Formula & Symmetry & System & Method & Remark & Result \\
\hline
BrCl & Cmcm, no. 63 & electrons in the conduction band & r2SCAN with spin–orbit coupling & - & thermopower at 600 K for a doping level of 1e+18 cm⁻³ -798 μV K⁻¹; thermopower at 600 K for a doping level of 1e+19 cm⁻³ -600 μV K⁻¹; thermopower at 600 K for a doping level of 1e+20 cm⁻³ -403 μV K⁻¹; thermopower at 600 K for a doping level of 1e+21 cm⁻³ -218 μV K⁻¹ \\
SrP & P6̄2m, no. 189 & mobile holes (h⁺) & r2SCAN with spin–orbit coupling & The undoped crystal's own electrons and holes change the coefficient by 10 μV/K or more up to 10¹⁹ per cm³ at 900 K, and the second set's often at heavier doping and lower temperature too. Those values hang on the gap, and on giving electrons and holes the same relaxation time. r2SCAN usually makes a gap too narrow. HSE06 gives these bands a gap of 1.12 eV & thermopower at 600 K for a doping level of 1e+18 cm⁻³ 586 μV K⁻¹; thermopower at 600 K for a doping level of 1e+19 cm⁻³ 393 μV K⁻¹; thermopower at 600 K for a doping level of 1e+20 cm⁻³ 206 μV K⁻¹; thermopower at 600 K for a doping level of 1e+21 cm⁻³ 66 μV K⁻¹ \\
BaCa₆O(PO₄)₄ & R3̄m, no. 166 & electrons in the conduction band & HSE06 with spin–orbit coupling & - & thermopower at 600 K for a doping level of 1e+18 cm⁻³ -513 μV K⁻¹; thermopower at 600 K for a doping level of 1e+19 cm⁻³ -317 μV K⁻¹; thermopower at 600 K for a doping level of 1e+20 cm⁻³ -139 μV K⁻¹; thermopower at 600 K for a doping level of 1e+21 cm⁻³ -30 μV K⁻¹ \\
CsNaTiO3 & Cmcm & holes & r2SCAN with spin–orbit coupling & - & thermopower at 600 K for a doping level of 1e+18 cm⁻³ 786 μV K⁻¹; thermopower at 600 K for a doping level of 1e+19 cm⁻³ 587 μV K⁻¹; thermopower at 600 K for a doping level of 1e+20 cm⁻³ 389 μV K⁻¹; thermopower at 600 K for a doping level of 1e+21 cm⁻³ 194 μV K⁻¹ \\
C54 RuAl₂ & - & electrons in the conduction band & HSE06 with spin–orbit coupling & - & thermopower at 600 K for a doping level of 1e+18 cm⁻³ -493 μV K⁻¹; thermopower at 600 K for a doping level of 1e+19 cm⁻³ -522 μV K⁻¹; thermopower at 600 K for a doping level of 1e+20 cm⁻³ -331 μV K⁻¹; thermopower at 600 K for a doping level of 1e+21 cm⁻³ -164 μV K⁻¹ \\
CaThBr₆ & Pmma, no. 51 & electrons in the conduction band & r2SCAN with spin–orbit coupling & The electrons are so heavy that they may hop rather than move in bands, which the calculation assumes & thermopower at 600 K for a doping level of 1e+18 cm⁻³ -784 μV K⁻¹; thermopower at 600 K for a doping level of 1e+19 cm⁻³ -585 μV K⁻¹; thermopower at 600 K for a doping level of 1e+20 cm⁻³ -386 μV K⁻¹; thermopower at 600 K for a doping level of 1e+21 cm⁻³ -182 μV K⁻¹ \\
La₃PdGa₅O₁₄ & P321, no. 150 & mobile holes (h⁺) & HSE06 with spin–orbit coupling & The holes are so heavy that they may hop rather than move in bands, which the calculation assumes & thermopower at 600 K for a doping level of 1e+18 cm⁻³ 798 μV K⁻¹; thermopower at 600 K for a doping level of 1e+19 cm⁻³ 600 μV K⁻¹; thermopower at 600 K for a doping level of 1e+20 cm⁻³ 401 μV K⁻¹; thermopower at 600 K for a doping level of 1e+21 cm⁻³ 205 μV K⁻¹ \\
CrGa₄ & Im3̄m, no. 229 & electrons in the conduction band & HSE06 with spin–orbit coupling & - & thermopower at 600 K for a doping level of 1e+18 cm⁻³ 28 μV K⁻¹; thermopower at 600 K for a doping level of 1e+19 cm⁻³ 26 μV K⁻¹; thermopower at 600 K for a doping level of 1e+20 cm⁻³ 8 μV K⁻¹; thermopower at 600 K for a doping level of 1e+21 cm⁻³ -34 μV K⁻¹ \\
verbeekite (PdSe₂) & - & mobile holes (h⁺) & HSE06 with spin–orbit coupling & - & thermopower at 600 K for a doping level of 1e+18 cm⁻³ 583 μV K⁻¹; thermopower at 600 K for a doping level of 1e+19 cm⁻³ 532 μV K⁻¹; thermopower at 600 K for a doping level of 1e+20 cm⁻³ 337 μV K⁻¹; thermopower at 600 K for a doping level of 1e+21 cm⁻³ 152 μV K⁻¹ \\
Be₂Si₂AsP₃ & C2, no. 5 & mobile holes (h⁺) & r2SCAN with spin–orbit coupling & - & thermopower at 600 K for a doping level of 1e+18 cm⁻³ 625 μV K⁻¹; thermopower at 600 K for a doping level of 1e+19 cm⁻³ 428 μV K⁻¹; thermopower at 600 K for a doping level of 1e+20 cm⁻³ 239 μV K⁻¹; thermopower at 600 K for a doping level of 1e+21 cm⁻³ 88 μV K⁻¹ \\
ZnTe & P6₄22, no. 181 & electrons in the conduction band & r2SCAN with spin–orbit coupling & The undoped crystal's own electrons and holes change the coefficient by 10 μV/K or more up to 10¹⁸ per cm³ at 900 K, and the second set's often at heavier doping and lower temperature too. Those values hang on the gap, and on giving electrons and holes the same relaxation time. r2SCAN usually makes a gap too narrow. HSE06 gives these bands a gap of 1.28 eV & thermopower at 600 K for a doping level of 1e+18 cm⁻³ -488 μV K⁻¹; thermopower at 600 K for a doping level of 1e+19 cm⁻³ -294 μV K⁻¹; thermopower at 600 K for a doping level of 1e+20 cm⁻³ -126 μV K⁻¹ \\
Bi₂(SO₄)₃ & C2/c, no. 15 & electrons in the conduction band & HSE06 with spin–orbit coupling & The electrons are so heavy that they may hop rather than move in bands, which the calculation assumes & thermopower at 600 K for a doping level of 1e+18 cm⁻³ -765 μV K⁻¹; thermopower at 600 K for a doping level of 1e+19 cm⁻³ -566 μV K⁻¹; thermopower at 600 K for a doping level of 1e+20 cm⁻³ -368 μV K⁻¹; thermopower at 600 K for a doping level of 1e+21 cm⁻³ -173 μV K⁻¹ \\